We ran r2SCAN with semicore states on a Zn atom (bonded to 4 O at 1.88 to 2.38 Å) in amorphous In-Zn mixed oxide with a molar In-to-Zn ratio of 5:1 (quenched structure 1, no defects) (remark: such values missed their lab check; a learned potential made the glass) and found that its quadrupole coupling C_Q of ⁶⁷Zn is 41.5 MHz.